Calculated properties

* protolytic cleavage of a ligand from TiF4 by (CH3)2NNH2 yielding Ti(CH3N(CH3)NH)F3 and HF in the gas phase: transition-state theory with Eckart tunneling on PBE0-D3(BJ)//ωB97X-D3(BJ) (remark: the same calculation in ωB97M-V missed its lab check on rates) log10 k at 100 °C (high-pressure limit, k in cm³ molecule⁻¹ s⁻¹) -18.2, log10 k at 200 °C (high-pressure limit, k in cm³ molecule⁻¹ s⁻¹) -17.5, log10 k at 300 °C (high-pressure limit, k in cm³ molecule⁻¹ s⁻¹) -16.9, log10 k at 400 °C (high-pressure limit, k in cm³ molecule⁻¹ s⁻¹) -16.5
* gas-phase reaction MoOF4 + Si(NH2)(OSiH3)3 → MoO(NH2)F3 + SiF(OSiH3)3, second reactant: a molecular model of an amino group on oxide; surface modeled: silicon oxynitride: transition-state theory with Eckart tunneling on ωB97M-V//ωB97X-D3(BJ) (remark: not checked against measurements; overstated, as the saddle lies below the reactants) log10 k at 100 °C (high-pressure limit, k in cm³ molecule⁻¹ s⁻¹) -15.7, log10 k at 200 °C (high-pressure limit, k in cm³ molecule⁻¹ s⁻¹) -16.1, log10 k at 300 °C (high-pressure limit, k in cm³ molecule⁻¹ s⁻¹) -16.3, log10 k at 400 °C (high-pressure limit, k in cm³ molecule⁻¹ s⁻¹) -16.4
* the gas-phase protolysis SiCl(CH3)3 + N2H4 → Si(CH3)3(NHNH2) + HCl: transition-state theory with Eckart tunneling on r2SCAN-D4//ωB97X-D3(BJ) (remark: the same calculation in ωB97M-V missed its lab check on rates) log10 k at 100 °C (high-pressure limit, k in cm³ molecule⁻¹ s⁻¹) -24.3, log10 k at 200 °C (high-pressure limit, k in cm³ molecule⁻¹ s⁻¹) -22.3, log10 k at 300 °C (high-pressure limit, k in cm³ molecule⁻¹ s⁻¹) -20.9, log10 k at 400 °C (high-pressure limit, k in cm³ molecule⁻¹ s⁻¹) -20.0
* formation of RhH2Cl3 from RhCl3 and H2 by gas-phase oxidative addition: transition-state theory with Eckart tunneling on r2SCAN-D4//ωB97X-D3(BJ) (remark: the same calculation in ωB97M-V missed its lab check on rates; a ground state's spin is unsure; one step's saddle wasn't found in DFT; a far lower saddle may exist; may be far slower at low pressure; another path may be far faster) log10 k at 100 °C (high-pressure limit, k in cm³ molecule⁻¹ s⁻¹) -11.7, log10 k at 200 °C (high-pressure limit, k in cm³ molecule⁻¹ s⁻¹) -11.7, log10 k at 300 °C (high-pressure limit, k in cm³ molecule⁻¹ s⁻¹) -11.7, log10 k at 400 °C (high-pressure limit, k in cm³ molecule⁻¹ s⁻¹) -11.7
* gas-phase reaction between SiH2Cl2 and CH3 yielding SiH2Cl and CH3Cl by abstraction: transition-state theory with Eckart tunneling on PBE0-D3(BJ)//ωB97X-D3(BJ) log10 k at 100 °C (high-pressure limit, k in cm³ molecule⁻¹ s⁻¹) -28.4, log10 k at 200 °C (high-pressure limit, k in cm³ molecule⁻¹ s⁻¹) -24.8, log10 k at 300 °C (high-pressure limit, k in cm³ molecule⁻¹ s⁻¹) -22.5, log10 k at 400 °C (high-pressure limit, k in cm³ molecule⁻¹ s⁻¹) -20.9
* the gas-phase reaction HfCl4 + HOSiH2OSiH2OH → Hf(OSiH2OSiH2OH)Cl3 + HCl, path: direct proton transfer from the second OH; second reactant: a molecular model of a pair of neighbouring silanols; surface modeled: silica: transition-state theory with Eckart tunneling on ωB97M-V//ωB97X-D3(BJ) (remark: not checked against measurements; overstated, as the saddle lies below the reactants) log10 k at 100 °C (high-pressure limit, k in cm³ molecule⁻¹ s⁻¹) -9.6, log10 k at 200 °C (high-pressure limit, k in cm³ molecule⁻¹ s⁻¹) -9.7, log10 k at 300 °C (high-pressure limit, k in cm³ molecule⁻¹ s⁻¹) -10.5, log10 k at 400 °C (high-pressure limit, k in cm³ molecule⁻¹ s⁻¹) -11.2
* gas-phase ligand substitution of HfI4 with SiH3N(CH3)2, giving Hf(N(CH3)2)I3 and releasing SiH3I: transition-state theory with Eckart tunneling on PBE0-D3(BJ)//ωB97X-D3(BJ) (remark: not checked against measurements) log10 k at 100 °C (high-pressure limit, k in cm³ molecule⁻¹ s⁻¹) -19.9, log10 k at 200 °C (high-pressure limit, k in cm³ molecule⁻¹ s⁻¹) -19.0, log10 k at 300 °C (high-pressure limit, k in cm³ molecule⁻¹ s⁻¹) -18.4, log10 k at 400 °C (high-pressure limit, k in cm³ molecule⁻¹ s⁻¹) -17.9
* vapor-phase SiH4 addition to MoO2I2 producing Mo(SiH3O)(OH)I2: transition-state theory with Eckart tunneling on PBE0-D3(BJ)//ωB97X-D3(BJ) (remark: not checked against measurements; needs a change of spin, so may be far slower; may be far slower at low pressure; a path in another spin may be far faster) log10 k (k in cm³ molecule⁻¹ s⁻¹, 100 °C, singlet path, high-pressure limit) -35.3, log10 k (k in cm³ molecule⁻¹ s⁻¹, 200 °C, singlet path, high-pressure limit) -30.9, log10 k (k in cm³ molecule⁻¹ s⁻¹, 300 °C, singlet path, high-pressure limit) -27.9, log10 k (k in cm³ molecule⁻¹ s⁻¹, 400 °C, singlet path, high-pressure limit) -25.7